Ca2CdI6 (space group P-31m, trigonal), neutral I monovacancy, 27-atom supercell, elemental reference states | r²SCAN+D3(BJ) | defect formation energy 3.58 eV
Co8N(111) slab (space group Fm-3m, cubic), slab thickness = 4.1 Å | DFT-PBEsol | surface energy 2.57 J/m²
Pd4Te (space group P-421c, tetragonal) | MACE-MPA-0 (machine-learned potential) | lowest optical phonon at the zone centre (negative if imaginary) 32.83 cm⁻¹
Sr2RuCuO6(100) slab (space group I4/m, tetragonal), slab thickness = 5.2 Å | hybrid DFT (HSE06) | electron affinity 4.52 eV
NdBiSbO4I (space group I4/mmm, tetragonal) | DFT-PBEsol | computed band gap 0.00 eV
Ag7Cu3 (space group Amm2, orthorhombic) | DFT-PBEsol | lowest optical phonon at the zone centre (negative if imaginary) 73.36 cm⁻¹
Co (space group P6/mmm), (0001) surface, 10.4 Å film | HISS | computed band gap 0.00 eV [experiment: bulk Co (phase not stated): band gap 0 eV (a metal, no gap)]
SrCuGa2Al (space group I-4m2, tetragonal), Si atom occupying a Ga lattice site, on 1 of 10 sublattice sites | DFT-PBEsol | substitution energy -0.17 eV
VWMoMn (space group F-43m), Ti substituting for V, 1 in 8 | LDA+U (remark: doubtful: the moment doesn't fit the electron count, so bands are partly filled on this k-mesh) | computed gap between filled and empty levels 0.000 eV
Ti2NbVO8 (space group Immm, orthorhombic), Zr atom occupying a Ti lattice site, on 1 of 8 sublattice sites | DFT (r2SCAN) | substitution energy -0.84 eV
zinc-blende BeSe (space group F-43m, cubic), Ir atom occupying a Be lattice site, on 1 of 27 sublattice sites | hybrid DFT (HSE06) | computed gap between filled and empty levels 1.331 eV | net spin moment of the cell 3 μB | largest spin moment on one atom 1.552 μB
MgBiS2Br (space group C2/m), (100) surface, 6.3 Å film | hybrid DFT (HSE06) | ionization potential 5.87 eV
ScGeTe3, atomically thin sheet | N12 | density of states within about 0.4 eV of the Fermi level 0.455 states/eV per atom
WPd3(100) slab (space group Pmmn, orthorhombic), slab thickness = 4.5 Å | DFT-PBEsol | work function 5.20 eV
Hf2Si (space group I4/mcm, tetragonal), Pt atom occupying a Hf lattice site, on 1 of 16 sublattice sites | DFT (r2SCAN) | density of states within about 0.4 eV of the Fermi level 0.512 states/eV per atom
Sc4IrAg3 (space group R-3m, rhombohedral), neutral Sc monovacancy (next to 5 Ag, 3 Ir and 6 Sc), supercell size: 32 atoms | DFT-PBEsol | density of states within about 0.4 eV of the Fermi level 0.737 states/eV per atom